Calculated properties

ωB97M-V//r2SCAN+rVV10 predicts that the etch reaction BaF2(s) + 2 PEt3(g) → BaF2(PEt3)2(g) of bulk BaF2 (Fm-3m) (remark: only r2SCAN+rVV10 has a lab check's verdict) has an overall reaction energy per atom removed of 2.83 eV. r2SCAN+rVV10 gives the reaction Zn* + 2 F* + Al(CH3)3(g) → ZnF(CH3)(g) + AlF(CH3)2(g) at the added Zn atom (originally bonded to 5 F) on ZnF2(110) surface with one added formula unit of ZnF2 (1.65 nm² surface cell) (remark: this method missed its lab check on which materials etch) an overall reaction energy per atom removed of 1.01 eV. rev-vdW-DF2//r2SCAN+rVV10 gives the reaction Zr* + 4 F* + pyridine(g) → Zr vacancy + ZrF4(py)(g) (py = pyridine) at a top Zr atom (originally bonded to already come out onto the surface, 6.4 Å from its site, and has 6 F) on surface-fluorinated monoclinic ZrO2(-111) (F coverage: 18.0 atoms/nm²) (rebuilt surface, 1.33 nm² simulation cell) (remark: not checked against measurements; the surface has many rebuilt forms, and lower ones may exist; the surface is metastable, as it has a lower form) an overall reaction energy per atom removed of 1.01 eV. RPBE//r2SCAN+rVV10 predicts that the reaction Hf* + 4 F* + 3 CH4(g) → Hf vacancy + HfF(CH3)3(g) + 3 HF(g) at a top Hf atom (originally bonded to 6 F) on (100) facet of HfF4 (1.52 nm² surface cell) (remark: r2SCAN+rVV10 missed its lab check on which materials etch) has an overall reaction energy per atom removed of 7.82 eV.